First-principles data

formula; case; theory; remark; result
blue gold (AuIn2); after r2SCAN structural relaxation; DFT (PBEsol); -; "specific Sharvin conductance, (001) plane 0.646 ×10¹⁵ S/m²; specific Sharvin conductance, (110) plane 0.659 ×10¹⁵ S/m²; specific Sharvin conductance, (111) plane 0.681 ×10¹⁵ S/m²"
hexagonal gallium(III) nitride; N self-interstitial, charge +1, spin 1, about Cs symmetry, nucleus: Ga with 4 N at 1.96 Å, 2.91 Å from the atom with the most spin; PBEsol on HSE06 geometries; the isotropic part lacks core polarization; "isotropic hyperfine parameter a(⁶⁹Ga) -6.82 MHz; anisotropic part (A∥ − a_iso)/2 of the ⁶⁹Ga hyperfine interaction 0.73 MHz"